Calculated properties

With DD-RSH-CAM, we obtain for the $\mathrm{Be_{Ce}}$ defect in ceria (CeO$_{2}$) in Fm$\bar{3}$m a closest beryllium–oxygen distance, charge state +4 of 1.56 Å, a magnitude of the Be displacement from its lattice site for defect charge +4 of 1.09 Å, a closest beryllium–oxygen distance, charge state +3 of 1.60 Å, a magnitude of the Be displacement from its lattice site for defect charge +3 of 1.06 Å, a closest beryllium–oxygen distance, charge state +2 of 1.63 Å and a magnitude of the Be displacement from its lattice site for defect charge +2 of 0.98 Å.
With HSE06, we obtain for the $\mathrm{Be_{Al}}$ defect in YAG (Y$_{3}$Al$_{5}$O$_{12}$) in Ia$\bar{3}$d (at the 24d position, 4 × O at ⟨d⟩ = 1.77 Å) a closest beryllium–oxygen distance, charge state +3 of 1.48 Å, a magnitude of the Be displacement from its lattice site for defect charge +3 of 1.48 Å, a closest beryllium–oxygen distance, charge state +2 of 1.50 Å, a magnitude of the Be displacement from its lattice site for defect charge +2 of 0.61 Å, a closest beryllium–oxygen distance, charge state -1 of 1.71 Å and a magnitude of the Be displacement from its lattice site for defect charge -1 of 0.00 Å.
Calculations on the $\mathrm{Be_{W}}$ defect in monoclinic tungsten oxide WO$_{3}$ in P2$_{1}$/c with HSE06 (remark: this charge state isn't settled) yield a closest beryllium–oxygen distance, charge state +2 of 1.53 Å, a magnitude of the Be displacement from its lattice site for defect charge +2 of 1.18 Å, a closest beryllium–oxygen distance, charge state +1 of 1.57 Å, a magnitude of the Be displacement from its lattice site for defect charge +1 of 0.96 Å, a closest beryllium–oxygen distance, charge state -1 of 1.57 Å and a magnitude of the Be displacement from its lattice site for defect charge -1 of 0.78 Å.